DFT results

[r2SCAN+rVV10//rev-vdW-DF2] MoOCl2 adsorbate on the silicon-terminated (112) face of tetragonal-phase MoSi2 (remark: the same calculation in rev-vdW-DF2 missed its lab check; some starts fell apart, so it may be short-lived): adsorption energy (negative if bound) = -4.32 eV, formation energy (against Mo(s), HCl(g), H2O(g) and H2(g)) = -3.35 eV
[r2SCAN ΔSCF on r2SCAN+rVV10 geometries] hydroxylated monoclinic HfO2(-111), with 2.3 terminal OH and 2.3 bridging OH per nm², surface O atom (bonded to Hf, and to Hf of the adsorbate; level with the adsorbate-free surface's top heavy atom) beside the adsorbed product of the step O-H* + (O)2Hf(C5H5)(NMe2)* → (O)3Hf(C5H5)* + HNMe2 (earlier: HfCp(NMe2)3 binds at O-H and loses NMe2 as HNMe2, then the grafted group loses NMe2 as HNMe2 to another O-H), coverage 0.76 per nm² (remark: its lab check passed, but had no case like this; the product may have lower forms): core-level O 1s binding energy (from the vacuum level of the adsorbate-free surface, calibrated to one measured line) = 534.78 eV, core-level O 1s binding-energy shift (relative to the substrate's own line) = -0.42 eV, initial-state part of the O 1s shift (relative to the substrate's own line) = -0.48 eV, final-state (screening) part of the O 1s shift (relative to the substrate's own line) = 0.06 eV
[harmonic transition-state theory on optB88-vdW//rev-vdW-DF2] the reaction NH3* + Cl* → NH2* + HCl* on Al/Ir-terminated IrAl(110) (remark: the same calculation in rev-vdW-DF2 missed its lab check on barriers): log10 of the backward rate constant in s⁻¹ (300 °C, per site at unit coverages) = 9.2
[r2SCAN+rVV10] Si(100)-(2×1), with one NH2 and one H on each dimer, and every NH2 on the same side of the row, reaction N-H* + MoO2Cl2 → N-MoO2Cl* + HCl (first ligand exchange), 1.18 nm² cell: zero-point correction to the activation barrier (from the adsorbed state) = -0.10 eV, zero-point correction to the transition-state energy (relative to the separated reactants) = -0.02 eV, zero-point correction to the adsorption energy before reaction = 0.09 eV, zero-point correction to the reaction energy (from the separated reactants to the separated products) = -0.11 eV
[RPBE//r2SCAN+rVV10] AlN(10-10) passivated with one NH2 group per top-layer Al and one H atom per top-layer N, reaction N-AlEt2* + H → N-AlEt(CH2CH2)* + H2 (hydrogen abstraction by a radical; following N-H* + AlEt3 → N-AlEt2* + C2H6; the grafted Al is bonded to one N and one NH2 of the surface), 0.93 nm² cell (remark: not checked against measurements): activation barrier (from the adsorbed state) = 0.00 eV, transition-state energy (relative to the separated reactants) = 0.07 eV, reverse barrier (from the adsorbed products) = 0.55 eV, overall barrier (largest rise from any state to a later one, desorption included) = 0.07 eV
[HSE06 on r2SCAN geometries] amorphous indium gallium zinc oxide with an atomic ratio of In:Ga:Zn = 1:3:6, O atom (bonded to 1 In and 2 Zn; 3.71 Å from the defect) at interstitial H (charge +1; as a hydroxyl; nearest metals Ga at 2.4 Å, Zn at 2.6 Å, Zn at 2.7 Å, Zn at 2.8 Å and Ga at 3.2 Å) (remark: such values missed their lab check; a learned potential made the glass): quadrupole coupling C_Q of ¹⁷O = 4.14 MHz
[LAK + Boltzmann transport with a constant relaxation time] RhTe2 (Pa-3), r2SCAN structure (remark: the same calculation in r2SCAN missed its lab check on Hall coefficients for a constant mean free path): ordinary weak-field Hall coefficient at 295 K (negative if electron-like) = -3.19 ×10⁻¹⁰ m³/C
[r2SCAN meta-GGA] amorphous indium gallium zinc oxide with an atomic ratio of In:Ga:Zn = 5:1:3, O atom (bonded to 3 In at 2.04 to 2.12 Å), defect-free, quenched sample 2 (remark: such values missed their lab check; a learned potential made the glass): quadrupole coupling C_Q of ¹⁷O = 4.78 MHz, field-gradient asymmetry η = 0.26
[scalar-relativistic CCSD(T)] isolated neutral C–Ba atom pair, lowest electronic state found, relative to the separate atoms (remark: not checked against measurements): interaction energy (1 Å apart) = 64.28 eV, interaction energy (1.1 Å apart) = 39.71 eV, interaction energy (1.2 Å apart) = 24.05 eV, interaction energy (1.3 Å apart) = 14.25 eV, interaction energy (1.4 Å apart) = 8.142 eV, interaction energy (1.5 Å apart) = 4.297 eV
[RPBE//rev-vdW-DF2] scission of chemisorbed CH3CH2CHC into adsorbed CH3CHCHC and adsorbed H on CsCl-type RuSi(110) with Ru/Si termination: activation barrier from the adsorbed reactant = 1.45 eV
[HSE06 on r2SCAN geometries] low-density non-crystalline InGaZnO4 (mass density 5.53 g/cm³), O atom (bonded to 3 Ga; 3.48 Å from the defect) at interstitial H (charge -1; as a hydroxyl; nearest metals In at 2.6 Å, Ga at 2.6 Å, Ga at 3.1 Å, In at 3.3 Å and Ga at 3.4 Å) (remark: such values missed their lab check; a learned potential made the glass; metals trap two of the electrons, and in HSE06 such forms are almost never as stable as charge +1): quadrupole coupling C_Q of ¹⁷O = 4.60 MHz
[scalar-relativistic r2SCAN] isolated neutral Rh–Pt atom pair, lowest electronic state found, positive if the Pt end is positive: dipole moment (1.5 Å apart) = 0.20 D, dipole moment (1.6 Å apart) = 0.08 D, dipole moment (1.8 Å apart) = -0.92 D, dipole moment (2 Å apart) = -1.83 D, dipole moment (2.2 Å apart) = -2.27 D
[rev-vdW-DF2//r2SCAN+rVV10] a-Si3N4 slab terminated by NH2 (4.3 nm⁻²) and NH (4.3 nm⁻²), reaction N-H* + Mo(C6H6)2 → N-Mo(C6H6)(C6H6·H)*, 1.16 nm² cell (remark: not checked against measurements; a structure isn't fully relaxed; its edge-sharing tetrahedra may be unusually reactive; one patch of a glass that a learned potential made; the slab has a lower form): reaction energy (from the separated reactants to the adsorbed products) = 0.33 eV
[ωB97M-V/SMD//B3LYP-D4 with 12 explicit outer waters and a learned potential's vibrations] aqueous conversion of [TiO(H3SiO4)2(H2O)2] (square pyramidal, singlet, ligand bound by 2 O, protonated at O ×6) to [Ti(H3SiO4)2(OH)2(H2O)] (trigonal bipyramidal, singlet, ligand bound by 2 O, protonated at O ×6), balanced by liquid water; ligand, in any protonation state: silicate (remark: not checked against measurements; unsure by about 10 kJ/mol): standard Gibbs energy change at 25 °C = 9.0 kJ/mol
[LAK] CoPdP (P4/nmm), r2SCAN structure: ballistic conductance per area (across the (001) plane) = 0.224 ×10¹⁵ S/m², ballistic conductance per area (across the (100) plane) = 0.237 ×10¹⁵ S/m², ballistic conductance per area (across the (110) plane) = 0.221 ×10¹⁵ S/m², ballistic conductance per area (across the (101) plane) = 0.237 ×10¹⁵ S/m², ballistic conductance per area (across the (111) plane) = 0.223 ×10¹⁵ S/m²
[r2SCAN meta-GGA] alpha-quartz SiO2 (P3_221), H(i), charge +1 (remark: such values missed their lab check): initial-state O 1s binding-energy shift from the perfect crystal (one atom 3.2 Å from the defect's centre, the lower in value of 2 sorts there) = 1.21 eV, initial-state O 1s binding-energy shift from the perfect crystal (one atom 3.2 Å from the defect's centre, the higher in value of 2 sorts there) = 1.27 eV, initial-state O 1s binding-energy shift from the perfect crystal (one atom 3.4 Å from the defect's centre) = 0.79 eV, initial-state O 1s binding-energy shift from the perfect crystal (mean over 2 atoms 3.5 Å from the defect's centre) = 1.31 eV